Simulation summary

compound	symmetry	theory	μ_0M_s [T]	spin polarization P at the Fermi energy [%]
rhombohedral Ru3FeSc2	R-3m, #166	r2SCAN meta-GGA	0.26	-23
BaRhBiAs	P4/nmm	r2SCAN+rVV10	0.052	8
hexagonal Sn3In3Y10	P-62m, #189	r2SCAN meta-GGA	0.017	7
Au2PuCl6	C2/c	r2SCAN+rVV10	0.20	62
orthorhombic ScYTe2	Imm2, #44	r2SCAN+rVV10	0.19	1
cubic AgPtCa6Sr2	Fm-3m, #225	r2SCAN meta-GGA	0.013	-29
Ni3RhZn	P21/m	r2SCAN meta-GGA	0.47	-52
tetragonal In2ZnTi9	P4/mmm, #123	r2SCAN meta-GGA	0.70	35
Ni7Rh2Pd	P-1	r2SCAN meta-GGA	0.75	-74
tetragonal Ga4Co5Mo	P4/mmm, #123	r2SCAN meta-GGA	0.005	3
tetragonal Ni4Co15Fe	P4/mmm, #123	r2SCAN meta-GGA	1.80	-70
rhombohedral RhMgSrBa	R3m, #160	r2SCAN+rVV10	0.044	-15
rhombohedral Al2PtBa	R-3m, #166	r2SCAN meta-GGA	0.076	38
hexagonal Zr3Hf2Sb3	P6_3/mcm, #193	r2SCAN meta-GGA	0.085	26
Ba2RhPt3In4	P-4m2	r2SCAN meta-GGA	0.013	12
rhombohedral Pa3LiK4S8	R-3m, #166	r2SCAN+rVV10	0.11	100